Formula & Symmetry & System & Method & Remark & Result \\
\hline
Al$_3$P$_2$As & P3m1 & (11$\bar{2}$0) surface plane, 3.9 Å slab & HSE06 hybrid DFT & - & CBM depth below vacuum 3.5 eV \\
KAsF6 & R-3 & (11-20) surface, 11.1 Å film & HSE06@PBE & - & CBM depth below vacuum 3.4 eV \\
Al$_2$PAs & P3m1 & neutral As vacancy (V$_{\mathrm{As}}$) (site 2 of 2), 32 atoms per supercell & r²SCAN0 & - & theoretical energy gap between occupied and unoccupied states 0.000 eV \\
Ni3Sb4 & C2/m & - & PET-OMat-S (machine-learned potential) & without LO-TO splitting & highest-frequency Γ mode without LO–TO splitting 212 cm⁻¹ \\
CoNiCuAl$_3$ & Amm2 & - & r2SCAN meta-GGA & - & cell volume per atom 12 Å³/atom \\
WMo2C3 & P-6m2 & (11-20) surface, 4.3 Å film & r²SCAN+SOC & - & density of states N(E) averaged over approximately E$_F$ ± 0.2 eV 0.613 states/eV per atom \\
HfZrO$_4$ & I4$_1$/a & (110) surface plane, 5.4 Å slab & DFT (PBEsol) & - & IP 5.3 eV \\
NbW2Mo2C5 & P3m1 & Mn substituting for W (site 2 of 2), 1 in 8 & r²SCAN+rVV10 & - & density of states N(E) averaged over approximately E$_F$ ± 0.4 eV 0.282 states/eV per atom \\
Nb$_2$CO & P$\bar{6}$m2 & (11$\bar{2}$0) surface plane, 9.0 Å slab & DFT (PBEsol) & - & density of states N(E) averaged over approximately E$_F$ ± 0.2 eV 0.648 states/eV per atom \\
NiFe & R$\bar{3}$m & (10$\bar{1}$0) surface plane, 5.7 Å slab & DFT-LDA & - & net spin moment 1.7 μB/atom \\
SnGe & F-43m & - & AM05 & - & density of states N(E) averaged over approximately E$_F$ ± 0.4 eV 0.069 states/eV per atom \\
TiSi & Cmmm & (100) surface plane, 10.8 Å slab & r2SCAN meta-GGA & doubtful: it includes the strain energy of another functional's geometry & surface energy 1.5 J/m^2 \\